Simulation summary

Task: estimate the DFT-PBE result for Y₂CrH₆ [Fm3̄m].
Answer: volume 9.5 Å³ per atom